First-principles data

GaNiTi [P-62m, no. 189], (10-10) in-plane biaxial strain of +1%, no out-of-plane cell relaxation / DFT (PBEsol) (remark: without LO-TO splitting) / highest Γ-point phonon frequency: 264 cm^-1
ordered In0.75Ga0.25P0.25As0.75 [R3m, no. 160] / PET-OMAD-S (machine-learned potential) (remark: without LO-TO splitting) / highest Γ-point phonon frequency: 313 cm^-1
Pb7ZnTe8 [Pmmm] / DFT (PBEsol) (remark: without LO-TO splitting) / highest Γ-point phonon frequency: 128 cm^-1
Ba5Sb4O15 [P-3m1, no. 164] / DFT (PBEsol) (remark: without LO-TO splitting) / highest Γ-point phonon frequency: 727 cm^-1
permingeatite (Cu3SbSe4) / r2SCAN meta-GGA (remark: without LO-TO splitting) / highest Γ-point phonon frequency: 205 cm^-1
GaIn2Sb3 [P3m1, no. 156] / MACE-MPA-0 (machine-learned potential) (remark: without LO-TO splitting) / highest Γ-point phonon frequency: 193 cm^-1
SnCo3Fe2 [P-3m1, no. 164], keeping the Fe2Co3Ge lattice / HSE06 hybrid DFT (remark: without LO-TO splitting) / highest Γ-point phonon frequency: 339 cm^-1
RbBrCl2 [R-3m, no. 166] / r2SCAN meta-GGA (remark: without LO-TO splitting) / highest Γ-point phonon frequency: 272 cm^-1
GaFeCo2 [P4/mmm, no. 123] / HSE06 hybrid DFT (remark: without LO-TO splitting) / highest Γ-point phonon frequency: 280 cm^-1
RhW3 [Pm-3m, no. 221] / SevenNet-l3i5 (machine-learned potential) (remark: without LO-TO splitting) / highest Γ-point phonon frequency: 173 cm^-1
SrCa2Zn [P4mm] / PET-OMAD-S (machine-learned potential) (remark: without LO-TO splitting) / highest Γ-point phonon frequency: 155 cm^-1
TiIn2CaO6 [R3, no. 146], P = 9 GPa / r2SCAN meta-GGA (remark: without LO-TO splitting) / highest Γ-point phonon frequency: 685 cm^-1
B2Al4N5As [P3m1, no. 156] / HSE06 hybrid DFT (remark: without LO-TO splitting) / highest Γ-point phonon frequency: 1139 cm^-1
TiSSe [P63mc] / HSE06+D3(BJ) (remark: without LO-TO splitting) / highest Γ-point phonon frequency: 402 cm^-1
Pd3Pt2 [I4/mmm, no. 139], +0.5% (110) biaxial strain / SevenNet-l3i5 (machine-learned potential) (remark: without LO-TO splitting) / highest Γ-point phonon frequency: 169 cm^-1
La4PAsBiSb [P2/m, no. 10] / MACE-MPA-0 (machine-learned potential) (remark: without LO-TO splitting) / highest Γ-point phonon frequency: 199 cm^-1
SnCdPb2Te4 [P4mm, no. 99], -0.8% (110) biaxial strain / PET-OMAD-S (machine-learned potential) (remark: without LO-TO splitting) / highest Γ-point phonon frequency: 120 cm^-1
AlZnRh2 [P4/mmm, no. 123] / MACE-MPA-0 (machine-learned potential) (remark: without LO-TO splitting) / highest Γ-point phonon frequency: 304 cm^-1
PdMn2Nb3 [P4/mmm, no. 123] / r2SCAN meta-GGA (remark: doubtful; without LO-TO splitting) / highest Γ-point phonon frequency: 287 cm^-1
Au2AsPO8 [C2, no. 5], [010] axis strained uniaxially by +1.2% / r2SCAN meta-GGA (remark: without LO-TO splitting) / highest Γ-point phonon frequency: 1034 cm^-1
Ir2LaBaGe6 [Amm2, no. 38] / MACE-MPA-0 (machine-learned potential) (remark: without LO-TO splitting) / highest Γ-point phonon frequency: 242 cm^-1
PtScMg [Cmcm, no. 63] / BEEF-vdW (remark: without LO-TO splitting) / highest Γ-point phonon frequency: 369 cm^-1
AuCd [Pnma] / DFT (PBEsol) (remark: without LO-TO splitting) / highest Γ-point phonon frequency: 156 cm^-1
BiGaSr2O6 [C2/m, no. 12] / r2SCAN meta-GGA (remark: without LO-TO splitting) / highest Γ-point phonon frequency: 692 cm^-1
GaAl2BN4 [I-42m], -2% biaxial strain in the (001) plane / DFT (PBEsol) (remark: without LO-TO splitting) / highest Γ-point phonon frequency: 829 cm^-1
PdGe [P213, no. 198], P = 15 GPa / DFT (PBEsol) (remark: without LO-TO splitting) / highest Γ-point phonon frequency: 228 cm^-1
B3AlP3As [Amm2], at 4.5 GPa / DFT (PBEsol) (remark: without LO-TO splitting) / highest Γ-point phonon frequency: 706 cm^-1
In2La3 [Immm, no. 71] / SG4 (remark: without LO-TO splitting) / highest Γ-point phonon frequency: 157 cm^-1
1T-ZrTe2 [P-3m1, no. 164], [1-100] axis strained uniaxially by +1.5% / r2SCAN+D3(BJ) (remark: without LO-TO splitting) / highest Γ-point phonon frequency: 215 cm^-1
Au2VNb [P4/mmm, no. 123], -1.5% (110) biaxial strain / HSE03 (remark: without LO-TO splitting) / highest Γ-point phonon frequency: 208 cm^-1
BiInY6O2 [Fm-3m, no. 225], uniaxial [110] strain of +1%, laterally clamped / PET-OMAD-S (machine-learned potential) (remark: without LO-TO splitting) / highest Γ-point phonon frequency: 413 cm^-1
tetragonal MoGe2, [001] axis strained uniaxially by +0.8% / SevenNet-0 (machine-learned potential) (remark: without LO-TO splitting) / highest Γ-point phonon frequency: 210 cm^-1